Computed values

Formula; Symmetry; Case; Method; Remark; Result
MgHg3Se4; P-43m; Li substituting for Hg; r2SCAN+rVV10 with HSE06 band edges; -; "acceptor ionization energy (-1/0) 0.03 eV; (-1/0) charge transition level below the CBM 0.74 eV"
HgTe; P3221; Hg on Te's site; r2SCAN+rVV10 with HSE06 band edges; -; emission bandwidth at 300 K for hole capture by a center of charge -2 0.23 eV
scheelite-type CaSeO4; -; Cl substituting for O, host decomposition products as atomic reservoirs; r2SCAN with HSE06 band edges; -; defect formation energy with EF halfway between the VBM and CBM 3.42 eV
(10-10)-oriented LaNi2Rh3 surface; P6/mmm; terminated by LaRh over Ni; DFT (r2SCAN); -; vacuum work function 3.05 eV
CaGeO3 perovskite; Pnma; Li substituting for Ca, defect formation energy minimized over growth conditions; r2SCAN with HSE06 band edges; -; "formation energy at the VBM for charge state +1 1.98 eV; formation energy at the VBM for charge state 0 2.21 eV; formation energy at the VBM for charge state -1 3.12 eV"
Al2O3; -; Ru hopping between interstitial positions, θ-phase, 1+ charge state, unpaired electrons: 1; DFT (r2SCAN); this method missed its lab check; migration energy Em parallel to [0 1 0] 0.50 eV
(1 1 0)-oriented PbBiVO5 surface; C2/m; terminated by Bi over O, from the bulk band edges; DFT (r2SCAN); -; electron affinity χ 2.57 eV
(10-10)-oriented BiAlIrO6 surface; P-31c; terminated by Al (out of AlIr) over a half layer of O, a half layer of O, Ir (out of AlIr) and Bi2O4; DFT (r2SCAN); -; on-site magnetic moment μ of the outermost Ir atoms 1.06 Bohr magnetons
BaAg2MgV2O8; P-3; vanadium vacancy; r2SCAN with HSE06 band edges; -; "zero-phonon line energy E_ZPL for capture of a hole by the defect with charge -2 2.23 eV; relaxation energy E_rel (hole capture, initial charge -2) 1.34 eV; PL peak position for radiative hole capture by the -2 charge state 0.90 eV; emission bandwidth at 300 K for hole capture by a center of charge -2 0.63 eV"
TiNb2C2; C2/c; neutral Nb vacancy, Wyckoff 4e, x = 0, y = 0.43, z = 0.25, niobium-rich growth conditions; DFT (r2SCAN); -; "defect formation energy without geometry optimisation 4.95 eV; change in net magnetic moment 0.0 Bohr magnetons"
Gd1.75Y0.25WO6; P2_12_12_1; random substitutional alloy; DFT (r2SCAN); -; site-averaged size of the atomic-sphere spin moment on gadolinium 6.86 Bohr magnetons
(1 0 0)-oriented Co2MnAl surface; Fm-3m; terminated by 2 Co over MnAl; DFT (r2SCAN); -; vacuum work function 4.27 eV